Simulation summary

Pd$_{5}$Te$_{6}$ (P-31m, no. 162) by DFT (r2SCAN) => net moment 0.00 μB per atom
Hf$_{2}$NbSi$_{2}$ (P4/mbm, no. 127) by DFT (r2SCAN) => net moment 0.00 μB per atom
Cs$_{2}$HgRu(CN)$_{6}$ (Fm-3m, no. 225) by DFT (r2SCAN) => net moment 0.00 μB per atom
Ca2Al6O11 (Pnnm) by DFT (r2SCAN) => net moment 0.00 μB per atom
GeTa2O6 (P-1) by r2SCAN+rVV10 => net moment 0.00 μB per atom
ScTi$_{2}$O (P4/nmm, no. 129) by DFT (r2SCAN) => net moment 0.00 μB per atom
CsMgSb (P4/nmm) by r2SCANh => net moment 0.00 μB per atom
AgCuGa$_{2}$O$_{4}$ (P-6m2, no. 187) by hybrid DFT (HSE06) => net moment 0.00 μB per atom
CaPt$_{8}$Cu$_{18}$Ag$_{4}$Zn (P4/mmm, no. 123) by DFT (r2SCAN) => net moment 0.00 μB per atom
Sc$_{6}$AsTe$_{7}$I$_{7}$ (R32, no. 155) by r2SCAN+D4 => net moment 0.00 μB per atom
NdZnSbO (P4/nmm, no. 129) by hybrid DFT (HSE06) (remark: 4f moments left out) => net moment 0.00 μB per atom
Tb3BiO7 (Cmcm) by hybrid DFT (HSE06) (remark: 4f moments left out) => net moment 0.00 μB per atom
Rh$_{2}$TiGa (C2/m, no. 12) by DFT-PBEsol => net moment 0.00 μB per atom
Pb$_{2}$CdS$_{3}$ (C2/m, no. 12) by r2SCAN+rVV10 => net moment 0.00 μB per atom
Zr$_{7}$NbNi$_{8}$BAs$_{7}$ (Pm, no. 6) by DFT-PBEsol => net moment 0.00 μB per atom
Ba$_{3}$AlO$_{3}$NH$_{2}$ (Cmce, no. 64) by r2SCAN+rVV10 => net moment 0.00 μB per atom
Ni$_{2}$Rh$_{3}$Cd$_{2}$Zn$_{3}$Al (I4mm, no. 107) by DFT (r2SCAN) => net moment 0.00 μB per atom
MnAuO$_{2}$ (C2/m, no. 12) by DFT-PBEsol => net moment 0.00 μB per atom
Ti$_{2}$FeNi (Fm-3m, no. 225) by DFT (r2SCAN) => net moment 0.27 μB per atom
RhIr$_{2}$S$_{4}$ (C2/m, no. 12) by DFT (r2SCAN) => net moment 0.00 μB per atom
TlAl3V4O16 (R-3) by r2SCAN+rVV10 => net moment 0.00 μB per atom
Li$_{3}$As$_{4}$O$_{12}$ (P-1, no. 2) by r2SCAN+rVV10 (remark: the magnetic order is undecided) => net moment 0.05 μB per atom
KSr$_{4}$GdYAl(BO$_{3}$)$_{6}$ (P1, no. 1) by DFT (r2SCAN) (remark: the magnetic order is undecided) => net moment 0.22 μB per atom
RbScZr$_{2}$O$_{2}$N$_{2}$ (P6$_{3}$mc, no. 186) by DFT (r2SCAN) => net moment 0.00 μB per atom
IrPSe (P2$_{1}$3, no. 198) by r2SCAN+rVV10 => net moment 0.00 μB per atom
CsHf$_{8}$Zr$_{4}$N$_{16}$ (R-3m, no. 166) by DFT-PBEsol => net moment 0.00 μB per atom
Rh$_{3}$CuGa$_{6}$ (P3m1, no. 156) by DFT (r2SCAN) => net moment 0.00 μB per atom
Cs$_{2}$ScHfO$_{3}$N (P2$_{1}$/m, no. 11) by r2SCAN+rVV10 => net moment 0.00 μB per atom
ZrAuGa (F-43m, no. 216) by DFT (r2SCAN) => net moment 0.00 μB per atom
ScGa3 (I4/mmm) by DFT (r2SCAN) => net moment 0.00 μB per atom
RbTeOF$_{5}$ (P1, no. 1) by DFT (r2SCAN) => net moment 0.00 μB per atom
SrMg2N2 (P63/mmc) by hybrid DFT (HSE06) => net moment 0.00 μB per atom